{"formula": "transition state of the gas-phase silylation Rh(acac)3 + SiH4 → Rh(SiH3)(acac)2 + Hacac", "case": "singlet path; Hacac: acetylacetone (enol), acac: acetylacetonate", "xc": "ωB97X-D3(BJ)", "imaginary frequency ν‡ (absolute value) [cm-1]": 799, "length of the additional Rh-H bond between the two reactants [Å]": 1.69, "Mayer bond index of the additional Rh–H bond joining the two reactants": 0.35, "net charge of the first reactant fragment from Hirshfeld population analysis [e]": 0.00}